* SeO2 in P21, (20-1) surface: r2SCAN+rVV10 surface energy σ 0.2 J/m^2